H4NI (P4/nmm), sheet, 1 layer | DFT (LDA) | reciprocal of the direction-averaged inverse hole effective mass: 4.030 mₑ
Pd5Te2 (C2/m), (100) surface, 12.4 Å film | SG4 (remark: doubtful: the cells may differ in a second way, such as a distortion that only some of them made, so their differences needn't come from the stated change) | D(E) averaged from about 0.2 eV below to about 0.2 eV above E_F: 0.671 states/eV per atom
BiSbSSe₂ (Pm, #6) | rVV10 (remark: doubtful: the gap is so narrow that the bands may be inverted) | electron band mass: 0.20 mₑ
MgPb3Se2Te2 (R3m), neutral Pb-on-Te antisite (next to 6 Pb), 32-atom cell | DFT (LDA) (remark: doubtful: the moment doesn't fit the electron count, so bands are partly filled on this k-mesh) | theoretical largest gap near E_F: 0.343 eV | theoretical highest occupied to lowest unoccupied eigenvalue gap: 0.000 eV
Sn₃Ge₇Si₂ (C2, #5), neutral V(Sn) center (next to 3 Ge and 1 Sn), supercell size: 36 atoms, reference: pure elements | SCAN (remark: doubtful: it includes the strain energy of another functional's geometry) | energy of formation: 1.44 eV
CrAsTe (P2₁3, #198), (001) surface plane, t_film = 9.4 Å | HISS | net magnetization: 1.00 μB/atom
V₂BiYO₈ (I4̄m2, #119), (100) surface plane, t_film = 10.8 Å | r2SCAN+rVV10 | conduction band minimum below the vacuum level: 4.45 eV
SnBe₂GeP₄ (I4̄, #82) | PET-OMAD-S (machine-learned potential) | bulk modulus: 80 GPa